Q: What does r2SCAN meta-GGA give for La4RhIn3 (P4/mmm)?
A: The atomic volume is 28.7 Å3/atom.

Q: What does r2SCAN meta-GGA give for Sc7S (Cmcm)?
A: The atomic volume is 22.5 Å3/atom.

Task: estimate the r2SCAN meta-GGA result for LiBa2AlGe2 (Ibam).
Answer: atomic volume 27.1 Å3/atom

Task: estimate the r2SCAN meta-GGA result for ZrNbAu (P4/nmm).
Answer: atomic volume 19.2 Å3/atom